Q: What does DFT-HSE06 give for trigonal Ba₄CoO₄S (space group P3m1)?
A: The calculated VBM–CBM gap is 2.92 eV.